Calculated properties

According to mBJ, a neutral Sn vacancy in barium aluminum tin hydride (BaAlSnH) in P3m1 (36-site supercell) (remark: doubtful) has a net spin moment of the cell of 0.500 μB and a largest spin moment on one atom of 0.019 μB.
According to TASK, a Sb-on-S substitution (site 1 of 3) in SrPS₃ in P2₁/c (sublattice concentration 1/24) has a net spin moment of the cell of 1.007 μB and a largest spin moment on one atom of 0.345 μB.
At the GGA-PBEsol level, a Mn-on-Mg substitution in wolframite-type magnesium tungsten oxide in P2/c (sublattice concentration 1/4) shows a net spin moment of the cell of 5 μB.
At the HSE level, a neutral Br vacancy (site 1 of 2) in scandium nickel bromide (Sc₇NiBr₁₂) in R-3 (40-site supercell) shows a net spin moment of the cell of 3 μB and a largest spin moment on one atom of 0.580 μB.
According to r2SCAN+D3(BJ)-ATM, a neutral Y vacancy (site 3 of 4) in yttrium scandium gallium nitride (Y₆ScGaN₈) in P2/m (32-site supercell) (remark: doubtful: the moment doesn't fit the electron count, so bands are partly filled on this k-mesh) has a net spin moment of the cell of 1.951 μB and a largest spin moment on one atom of 0.388 μB.
At the PBEsol+D3(BJ) level, Si substituting for P (site 3 of 3) in Al4NP3 in R3m (1 in 12) (remark: doubtful: the moment doesn't fit the electron count, so bands are partly filled on this k-mesh) shows a net spin moment of the cell of 0.630 μB and a largest spin moment on one atom of 0.111 μB.
According to r2SCAN+D4, a neutral Zn vacancy (next to 1 As and 3 Br) in Zn₃AsBr₂I in Pm (28-site supercell) (remark: doubtful: the moment doesn't fit the electron count, so bands are partly filled on this k-mesh) has a net spin moment of the cell of 1.63 μB and a largest spin moment on one atom of 0.493 μB.
At the vdW-DF-cx level, a Pb-on-Ag substitution in CaAgSeCl in R-3m (sublattice concentration 1/8) shows a net spin moment of the cell of 0.926 μB and a largest spin moment on one atom of 0.165 μB.
At the GGA-PBEsol level, a Nb-on-Ta substitution in tantalum vanadium oxide (Ta₂VO₆) in P4₂/mnm (sublattice concentration 1/8) (remark: not the ground state; doubtful: the moment doesn't fit the electron count, so bands are partly filled on this k-mesh) shows a net spin moment of the cell of 11.5 μB and a largest spin moment on one atom of 1.907 μB.
According to GGA-PBEsol, Mo substituting for Ta in ScGe2TaO8 in I-4 (1 in 4) has a net spin moment of the cell of 1 μB and a largest spin moment on one atom of 0.625 μB.
At the GGA-PBEsol level, a neutral Au vacancy in francium gold bromide (Fr₄AuBr₃) in Cmmm (32-site supercell) shows a net spin moment of the cell of 1 μB and a largest spin moment on one atom of 0.021 μB.
At the rVV10 level, a Mo-on-Si substitution in silicon disulfide in P2₁/c (sublattice concentration 1/12) shows a net spin moment of the cell of 2 μB and a largest spin moment on one atom of 1.239 μB.
At the GGA-PBEsol level, a neutral O vacancy (site 1 of 2) in actinium zinc manganese oxide (Ac₂ZnMnO₆) in C2/m (30-site supercell) shows a net spin moment of the cell of 9 μB and a largest spin moment on one atom of 2.828 μB.
According to LDA, Co substituting for Fe in FeB in Cmcm (1 in 12) (remark: doubtful: the result may owe much to the strain of another method's geometry) has a net spin moment of the cell of 18.11 μB and a largest spin moment on one atom of 1.755 μB.
At the GGA-PBEsol level, a Ba-on-Fr substitution in francium thallium chloride (FrTlCl₃) in R-3 (sublattice concentration 1/6) (remark: doubtful: the moment doesn't fit the electron count, so bands are partly filled on this k-mesh) shows a net spin moment of the cell of 0.556 μB and a largest spin moment on one atom of 0.134 μB.
At the r²SCAN level, Ag substituting for V in Zn3V2O8 in Cmce (1 in 4) shows a net spin moment of the cell of 4 μB and a largest spin moment on one atom of 0.787 μB.
According to rev-vdW-DF2, a neutral As vacancy in B2PAs in Cm (under +1.2% of biaxial strain in the (10-10) plane ({211} on the underlying cubic axes), 36-atom cell) has a net spin moment of the cell of 0.998 μB and a largest spin moment on one atom of 0.220 μB.
According to LDA+U, a Cu-on-Si substitution in tribarium silicate in I4/mcm (sublattice concentration 1/4) has a net spin moment of the cell of 2.996 μB and a largest spin moment on one atom of 0.889 μB.
According to HSEsol, an In-on-Cr substitution in chromium manganese oxide (CrMnO₄) in Cmcm (sublattice concentration 1/6) (remark: not the ground state) has a net spin moment of the cell of 27 μB and a largest spin moment on one atom of 4.187 μB.
At the r²SCAN level, a Mn-on-Cd substitution in chalcopyrite cadmium germanium arsenide (sublattice concentration 1/8) shows a net spin moment of the cell of 5.001 μB and a largest spin moment on one atom of 4.281 μB.
At the DD-RSH-CAM level, an As-on-O substitution in ringwoodite (magnesium orthosilicate) (sublattice concentration 1/16) shows a net spin moment of the cell of 1 μB and a largest spin moment on one atom of 0.370 μB.
According to r²SCAN, a neutral Rb vacancy in RbK₄CuO₂Se in P4/mmm (36-site supercell) has a net spin moment of the cell of 1 μB and a largest spin moment on one atom of 0.121 μB.
At the HLE16 level, a neutral native As interstitial in Ba₄As₂ClI in P2/m (32-site supercell) shows a net spin moment of the cell of 1 μB and a largest spin moment on one atom of 0.310 μB.
At the GGA-PBEsol level, a neutral F vacancy (next to 1 Li, 1 Na and 2 Y) in sodium lithium yttrium fluoride (NaLiY₂F₈) in Cmcm (24-site supercell) shows a net spin moment of the cell of 1 μB and a largest spin moment on one atom of 0.080 μB.
At the r²SCAN level, a Pt-on-Sb substitution in Sb₂Se₂Te in R-3m (sublattice concentration 1/26) shows a net spin moment of the cell of 1 μB and a largest spin moment on one atom of 0.297 μB.
At the GGA-PBEsol level, a Cl-on-O substitution (site 2 of 3) in alpha-BaZrP₂O₈ in C2/m (sublattice concentration 1/32) shows a net spin moment of the cell of 1 μB and a largest spin moment on one atom of 0.136 μB.
According to r²SCAN, a Ge-on-P substitution (site 2 of 3) in Al₅P₃AsSb in R3m (sublattice concentration 1/12) (remark: doubtful: the moment doesn't fit the electron count, so bands are partly filled on this k-mesh) has a net spin moment of the cell of 0.556 μB and a largest spin moment on one atom of 0.049 μB.
According to r2SCAN+rVV10, a neutral Br vacancy in Tl₅Te₂Br in I4/mcm (32-site supercell) (remark: doubtful) has a net spin moment of the cell of 0.207 μB and a largest spin moment on one atom of 0.014 μB.
According to GGA-PBEsol, a Zn-on-Si substitution (site 1 of 2) in α-silicon nitride (sublattice concentration 1/12) (remark: doubtful: the moment doesn't fit the electron count, so bands are partly filled on this k-mesh) has a net spin moment of the cell of 1.53 μB and a largest spin moment on one atom of 0.290 μB.
At the vdW-DF2 level, a neutral Mg vacancy in magnesium orthogermanate in Pbam (28-site supercell) shows a net spin moment of the cell of 2 μB and a largest spin moment on one atom of 0.502 μB.
According to HSE, Co substituting for Ni in FeNiSe4 in C2/m (1 in 6) has a net spin moment of the cell of 12.99 μB and a largest spin moment on one atom of 2.787 μB.
At the BEEF-vdW level, a Ni-on-Fe substitution in langasite-type Sr₃Fe₃Si₂SbO₁₄ (sublattice concentration 1/6) (remark: not the ground state) shows a net spin moment of the cell of 28 μB and a largest spin moment on one atom of 3.953 μB.